Calculated properties

According to LAK on r2SCAN geometries, an In atom (neighbours O at 2.07, 2.12, 2.12 and 2.27 Å; H at 1.80 Å; nearest metal Zn at 2.99 Å; 1.8 Å from the defect) at an O vacancy holding one H (charge 0; as H on metal; the missing O was bonded to 3 In; nearest metals In at 2.0 Å, In at 2.2 Å, In at 2.3 Å, Zn at 3.1 Å and In at 3.1 Å) in InGaZnO4 in the amorphous state (remark: not checked against measurements; a learned potential made the glass; the structure isn't a minimum in HSE06; it may ionize in a larger cell; the isotropic part lacks core polarization; this form is never the stable one in HSE06) has an isotropic hyperfine interaction with the indium-115 nucleus of -138 MHz, a ¹¹⁵In HFCC (smallest-magnitude principal component) of -127 MHz, a middle eigenvalue of the In-115 hyperfine matrix (ordered by magnitude) of -143 MHz and an A_max(¹¹⁵In) (hyperfine principal value of largest magnitude) of -144 MHz.
According to r2SCAN-D4//ωB97X-D3(BJ), the product complex of the vapor-phase ligand redistribution PtF6 + TiCl4 → PtClF5 + TiCl3F (multiplicity = 3) (remark: not checked against measurements; strong spin-orbit coupling is left out) has a 298 K enthalpy referenced to the isolated reactants of -187.6 kJ mol⁻¹.
According to dielectric-dependent r2SCAN hybrid on r2SCAN geometries, substitutional S on the Zn site at the Zn-core 30° Shockley partial in cubic ZnS (zinc(II) sulfide) (F-43m, No. 216) (Burgers vector 1/6⟨112⟩, line along ⟨110⟩, glide plane (111), core structure: glide set, unreconstructed, one defect per 15.2 Å of line) (remark: the same calculation in r2SCAN missed its lab check in Si; includes the potential of a charged line, which depends on the cell) has a defect–dislocation interaction energy at E_F = E_g/2 above the VBM, attraction counted as positive, charge -2 at the core and 0 in bulk of 2.84 eV.
According to rev-vdW-DF2, the band of the bend of OH bonded to Si (mixed with the motion of the slab's own bonds; Si-O stretch of OH bonded to Si; the 2nd highest in wavenumber of 3 such; one mode per cell) at the reacting site before the step O-H* + Si(nPr)(OMe)3 → O-Si(OMe)3* + C3H8 on amorphous SiO2 slab bearing 4.1 OH per square nanometer of surface (cell area 1.5 nm²) (remark: not checked against measurements; one small patch, and a learned potential made the glass; less sure, as it couples to atoms that were held) has an absolute IR intensity A per cell (E-field perpendicular to the surface) of 62 km/mol.
According to RPBE//rev-vdW-DF2, the reaction SiH3CH3* → SiH2CH3* + H* on Si-terminated NiSi2(111) precovered with 5.2 CH2CHCH2 per nm² (1.15 nm² cell) (remark: the surface itself rearranges; the layer has a lower arrangement that the search missed; the search may have missed a lower arrangement of the layer) has a reverse barrier referenced to the products adsorbed separately of 1.69 eV.
According to r2SCAN, Sc segregant at the N-terminated Mo(110)/TiN(111) coincidence interface (one solute atom per 0.98 nm², with TiN strained 0.2% and -2.7% to fit a 14:13 surface-cell match at 0.8° rotation) (remark: not checked against measurements; an idealized interface, with no sites tried inside the TiN; the fracture surfaces are metastable) has a solute segregation energy to the free TiN fracture surface relative to a substitutional site in bulk Mo (negative if bound) of -4.96 eV.
At the r2SCAN+rVV10 level, an isolated cobalt adatom on a two-layer pseudomorphic cobalt film on the (111) surface of rhodium (remark: this method missed its lab check on metal adatoms; it's partly embedded in the top layer; the added element's arrangement is assumed) shows a ΔE_ads from the free atom (negative = exothermic) of -4.108 eV.
At the r2SCAN+rVV10 level, the band of the scissor of SiH2 bonded to C and Si (one mode per cell) at the reacting site after the step SiH3CH3(g) → SiH2CH3* + H* (at the two atoms of one dimer (bare Si and bare Si)) on clean Si0.5Ge0.5(001) (2 × 1) (cell area 2.5 nm²) (remark: the product may have lower forms) shows a harmonic frequency of 934 1/cm.
According to PBEsol ΔSCF on r2SCAN+rVV10 geometries, a Cl atom (bonded to 3 W of the surface; one of 3 alike) of reacted InCl3 (split into In (on W) and 3 × Cl (on W)) on bare W(110) surface (coverage = 0.88/nm2) (remark: its lab check passed, but had no case like this; other products may be lower) has a binding energy of the Cl 2p3/2 photoemission line (zero at the Fermi level, calibrated using one measured line) of 199.66 eV.
At the r2SCAN level, wurtzite AlN doped with 4.17% Nd on the cation sites (zero pressure, single Al46Nd2N48 SQS realization, uniform (no nucleation or domain walls) switching through the layered hexagonal structure) (remark: not checked against measurements) shows a polarization switching barrier of 262.1 meV per formula unit, an end-point energy difference of the switching path (final minus initial) at fixed dopant arrangement of 0.0 meV per formula unit and a P_s = ΔP/2 along the c axis of 131.4 μC/cm2.
According to PBEsol, the band of the O-H stretch of OH bonded to Hf and Zr (one mode per cell) at the reacting site after the step O-HfCl3* + H2O → O-HfCl2(OH)* + HCl (earlier: HfCl4 binds at O-H and loses Cl as HCl) on hydroxylated m-ZrO2(-111) with 4.5 bridging OH/nm² (cell area 1.3 nm²) (remark: not checked against measurements; the product may have lower forms; rough, from few k-points) has an absolute IR intensity A per cell (E ∥ surface, both directions summed) of 70 km/mol.
At the r2SCAN level, an In atom (bonded to 6 O; 3.78 Å from the defect) at an O vacancy (charge 0; the missing O was bonded to 2 In and 2 Ga; nearest metals In at 1.8 Å, Ga at 2.1 Å, Ga at 2.1 Å, In at 2.6 Å and Ga at 3.3 Å) in amorphous In-Ga oxide (In:Ga = 1:2) (remark: such values missed their lab check, which had only other elements; a learned potential made the glass) shows a quadrupole coupling constant C_Q of ¹¹⁵In of -260 MHz and an EFG asymmetry parameter η of 0.69.
At the PW6B95-D3(BJ)//ωB97X-D3(BJ) level, the gas-phase protolysis Ni(CH2CHCH2)Cp + CH3C(O)OH → Ni(CH2CHCH2)(CH3C(O)O) + CpH (remark: the same calculation in ωB97M-V missed its lab check on transition metals' reaction enthalpies) shows an enthalpy change of the reaction at 298 K of 27.9 kJ mol⁻¹.
At the PBE0-D3(BJ)//ωB97X-D3(BJ) level, the gas-phase dissociative ionization e⁻ + GeF(hmds) → Ge(hmds) + F⁺ + 2 e⁻ (hmds: bis(trimethylsilyl)amido) (remark: not checked against measurements) shows a thermochemical threshold at 0 K of 22.82 eV.
At the r2SCAN level, Fe_Ga-F_i in wurtzite gallium mononitride (P63mc, No. 186) (μ_tot(q = +1) = 3 μB, μ_tot(q = 0) = 4 μB, q = 0 in a metastable atomic configuration) (remark: the same atoms are lower as another defect; may be a broken-symmetry spin state; the pair isn't bound at some charges; from an extrapolated curve; such values missed their lab check) shows a reorganization energy in charge state +1, from the optimized geometry of charge state 0 of 0.54 eV and a mean number of phonons emitted (Huang–Rhys factor) on relaxing in charge state +1 from the charge 0 geometry of 21.
At the PBEsol on r2SCAN geometries level, Ta diffusion by exchange with a vacancy in hexagonal NbSi2 (niobium disilicide) (P6222, No. 180) (substitutional on the Nb site, paired with V_Nb) (remark: the same calculation in r2SCAN missed its lab check; an upper bound) shows an extrinsic diffusion activation energy (fixed vacancy concentration) of 5.01 eV.
According to r2SCAN on HSE06 geometries, Li_Ga-S_O in β-gallia (C2/m, No. 12) (charge +1, spin 1/2, on the Ga site with 4 O at a mean 1.84 Å and the O site with 3 Ga at a mean 1.91 Å, about C1 symmetry, nucleus: O with 3 Ga at 1.84 to 1.97 Å, 2.78 Å from the atom with the most spin) (remark: this charge is never the stable one; in a test radical the isotropic part was over 25% off the all-electron value) has an isotropic hyperfine interaction with the oxygen-17 nucleus of -38.2 MHz and an anisotropic part b of the ¹⁷O hyperfine interaction (A∥ = a_iso + 2b) of -14.4 MHz.
At the r2SCAN on HSE06 geometries level, Ta on Hf's site next to a vacancy of O in HfZrO4 (Pc) (polar orthorhombic phase, Hf and Zr in alternate (001) planes, charge -2, spin 1/2, on the O site with 1 Hf and 2 Zr at a mean 2.11 Å, about C1 symmetry, nucleus: O with 2 Hf at 2.13 to 2.24 Å and 2 Zr at 2.16 to 2.24 Å, 5.15 Å from the atom with the most spin) shows a nuclear quadrupole coupling constant of ¹⁷O of -1.39 MHz and a Voronoi spin population of the atom of 0.009 electrons.
At the RPBE//rev-vdW-DF2 level, SiH3CH3* → CH3* + SiH3* on the (111) face of NiSi, Ni/Si-terminated, with 1.9 acac nm⁻² preadsorbed (1.54 nm² cell, acac: acetylacetonate) (remark: only an estimate, as no saddle converged; the reactant is unbound in this method, so this means little) shows an E_TS − E_IS, with the adsorbed reactant as initial state of 1.71 eV.
At the PBEsol on HSE06 geometries level, interstitial H (charge -1; 1.5 Å into the amorphous SiO2 from the interface at the Si face (0001) of 4H-SiC; nearest its centre are H at 0.0 Å, C at 1.1 Å and H at 1.7 Å) in a stack of nitrided SiO2 layer on the basal faces of 4H-SiC (remark: atoms' shifts narrowly missed their lab check; one small model of the interface; includes a wider rearrangement of the stack; atoms move off their sites) shows an initial-state O 1s binding energy shift due to the defect, for a single atom 3.3 Å from the defect centre of -0.47 eV, a defect-induced chemical shift of the oxygen 1s binding energy (initial state, one atom, lower-valued of 2 environments at 3.6 Å from the defect centre) of -0.41 eV, an initial-state O 1s core-level shift (CLS) in binding energy due to the defect for a single atom at 3.6 Å from its centre (higher in value of 2 inequivalent sites there) of -0.32 eV, a defect-induced chemical shift of the oxygen 1s binding energy (initial state, one atom, lower-valued of 2 environments at 3.7 Å from the defect centre) of -0.42 eV, an initial-state O 1s core-level shift (CLS) in binding energy due to the defect for a single atom at 3.7 Å from its centre (higher in value of 2 inequivalent sites there) of -0.20 eV and an initial-state N 1s binding energy shift due to the defect, for a single atom 3.7 Å from the defect centre of -0.89 eV.
According to r2SCAN, the Hf knock-on in HfO2 (hafnium dioxide) (monoclinic baddeleyite, a < b < c, β = 99°, 7-fold coordinated by O, 192-atom cell at 0 K, recoil about 3° off [-100] and 46° from the nearest bond direction, path passing 0.9 Å from the O atom 3.4 Å ahead, single trajectory at 46.9 eV recoil energy) (remark: not checked against measurements) has a highest potential energy of any trajectory frame, referenced to the ideal crystal of 30.92 eV.
At the LAK on r2SCAN geometries level, an O atom (bonded to 1 In and 3 Ga at 1.87 to 2.29 Å) in amorphous indium gallium oxide with an atomic In:Ga ratio of 1:5 (defect-free quenched configuration #8) (remark: such values missed their lab check; a learned potential made the glass) shows a ¹⁷O C_Q of -3.17 MHz.
At the LAK on r2SCAN geometries level, a Ga atom (neighbours O at 1.83, 1.90 and 1.91 Å; nearest metal Ga at 3.12 Å; 1.72 Å from the defect) with the most spin in its sphere at an O vacancy holding one H (charge 0; as H on metal; the missing O was bonded to 3 Ga; nearest metals Ga at 1.7 Å, Ga at 1.9 Å, Ga at 2.3 Å, Zn at 3.4 Å and Zn at 3.7 Å) in amorphous gallium zinc oxide with an atomic Ga:Zn ratio of 1:2 (remark: not checked against measurements; a learned potential made the glass; it may ionize in a larger cell; the isotropic part lacks core polarization; this form is never the stable one in HSE06) shows an isotropic hyperfine parameter for ⁶⁹Ga of 3255 MHz, a principal value of A(⁶⁹Ga) with the smallest magnitude of 3187 MHz, a principal ⁶⁹Ga hyperfine coupling constant of intermediate magnitude of 3189 MHz and a ⁶⁹Ga HFC tensor principal value of greatest magnitude of 3390 MHz.
At the r2SCAN level, Mn_i migration in cubic BN (boron nitride) (F-43m, No. 216) (path: the lowest for long-range travel, charge +2) (remark: a change of spin could lower the barrier; a rival form or path lies close; not checked against measurements) shows a migration volume (positive if pressure raises the barrier) of 1.7 Å^3, a strain derivative of the migration barrier for biaxial strain in the (001) plane (tensile positive), minimum over orientations of -89 meV/%, a biaxial strain sensitivity of the activation energy for migration, (001) plane, tension positive, signed maximum over orientations of -16 meV/%, a (∂E_m/∂ε)_min over orientations, uniaxial stress along [110], tension positive of -180 meV/% and a largest (most positive) strain coefficient of the migration energy among orientations, under uniaxial tension along [110] of 164 meV/%.
According to r2SCAN+rVV10, rock salt Al0.75Sc0.25N with As on 4.17% of the anion sites (unstressed, disorder represented by a single Al36Sc12N46As2 quasirandom cell) (remark: not checked against measurements) has a unit-cell edge length a of 4.234 angstrom.
According to rev-vdW-DF2 with HSE06 band edges, Ta_i in tetragonal ordered AlSb0.5As0.5 (P-4m2, No. 115) (ordered compound, μ_i set to the pure elements) (remark: a lower state may be missing; not checked against measurements) has a formation energy with the Fermi level at midgap of 3.06 eV and an energetically most favorable charge state, Fermi level halfway between VBM and CBM of 1 e.
At the LAK on r2SCAN geometries level, an O atom (bonded to 4 Zn; 3.14 Å from the defect) at an O vacancy (charge 0; the missing O was bonded to 1 Ga and 3 Zn; nearest metals Ga at 1.5 Å, Zn at 1.6 Å, Zn at 2.7 Å, Zn at 2.8 Å and Zn at 3.1 Å) in amorphous gallium zinc oxide with an atomic Ga:Zn ratio of 1:5 (remark: such values missed their lab check; a learned potential made the glass) shows a ¹⁷O C_Q of -1.47 MHz.
At the rev-vdW-DF2//r2SCAN+rVV10 level, the etch step Cl2(g) → Cl (on a further Ge) + Cl (on the site's neighbour Ge), with the surface's Ge-Ge and Ge-Ge parted, and Ge-H formed (the first reaction of Cl2 near the Ge-Ge back bond of (*Ge)3GeH) on Ge(111), with one H on each top Ge atom (1.25 nm² cell) (remark: not checked against measurements) shows an adsorption energy of the pre-reaction complex (negative if exothermic) of -0.33 eV and a relative energy of the product (separated reactants = 0) of -1.14 eV.
At the r2SCAN level, polar orthorhombic (Pca21) HfO2 with Sr on 6.25% of the cation sites and Nb on 12.5% of the cation sites (stress-free, one quasi-random Hf26Nb4Sr2O64 cell, uniform polarization reversal with oxygen crossing the cation planes, through Pbcm) (remark: the same calculation in r2SCAN+rVV10 missed its lab check; real films switch at far lower fields) shows an intrinsic E_c from the steepest slope of the path (forward) of 15.4 MV/cm and an intrinsic E_c from the steepest slope of the path (backward) of 16.9 MV/cm.
According to r2SCAN, the 102 O atoms in amorphous In-Ga-Zn-O (In:Ga:Zn = 1:4:1) (defect-free quenched configuration #5) (remark: not checked against measurements; a learned potential made the glass) has an initial-state contribution to the oxygen 1s binding-energy shift, averaged over the 13 sites bonded to 2 gallium and 1 zinc atoms and referenced to the average of all oxygen sites of -0.24 eV, an initial-state contribution to the oxygen 1s binding-energy shift, averaged over the 4 sites bonded to 2 gallium and 2 zinc atoms and referenced to the average of all oxygen sites of 0.33 eV, a mean O 1s core-level binding-energy shift in the initial-state approximation for the 21 sites bonded to 3 Ga, with respect to the mean of all O sites of 0.23 eV, an initial-state contribution to the oxygen 1s binding-energy shift, averaged over the 4 sites bonded to 3 gallium and 1 zinc atoms and referenced to the average of all oxygen sites of 0.25 eV, an initial-state contribution to the oxygen 1s binding-energy shift, averaged over the 3 sites bonded to 1 gallium and 2 zinc atoms and referenced to the average of all oxygen sites of -0.65 eV and an initial-state contribution to the oxygen 1s binding-energy shift, averaged over the 5 sites bonded to 2 indium and 1 gallium atoms and referenced to the average of all oxygen sites of -0.14 eV.
According to HSE06, Na_Ti in rutile titanium(IV) oxide (P42/mnm, No. 136) (remark: the host's gap is unsure) has a (+/-) charge transition level above the VBM of 0.72 eV, a (+/-) charge transition level below the CBM of 2.70 eV, a (-/3-) charge transition level above the VBM of 0.82 eV and a (-/3-) charge transition level below the CBM of 2.60 eV.
According to BEEF-vdW on rev-vdW-DF2 geometries, an ordered monolayer of the aminosilane C12H29NSi (O-H* + R-SiMe2(NMe2) → O-SiMe2R* + HNMe2, R = octyl) on Si(111), with one OH on each top Si atom (3.13 molecules per nm², 2 per cell) (remark: this kind of calculation missed its lab check; such changes were mostly too negative; includes a rearrangement of the surface) has a work function shift relative to the uncoated surface, from the vacuum potential step in the absence of band bending of -0.36 eV.